Calculated properties

Q: What does r²SCAN+rVV10 give for polar orthorhombic (Pca21) Hf0.5Zr0.5O2 with Ta on 12.5% of the cation sites and N on 6.25% of the anion sites (stress-free, one quasi-random Hf14Zr14Ta4O60N4 cell)?
A: The mean Born effective charge of Ta is 6.11 e, the mean Born effective charge of Hf is 5.27 e, the mean Born effective charge of Zr is 5.39 e, the mean Born effective charge of O is -2.68 e and the mean Born effective charge of N is -3.24 e.

Task: estimate the r²SCAN+rVV10 result for Sr/Ta co-doped tetragonal HfO$_{2}$ (P42/nmc) with 3.12% Sr and 6.25% Ta on the cation sites (fully relaxed Hf$_{29}$Ta$_{2}$SrO$_{64}$ supercell, one special quasi-random structure) (remark: the tetragonal cell is distorted, and is tetragonal only on average).
Answer: mean Born effective charge of Ta 6.28 e, mean Born effective charge of Hf 5.27 e, mean Born effective charge of Sr 2.58 e and mean Born effective charge of O -2.62 e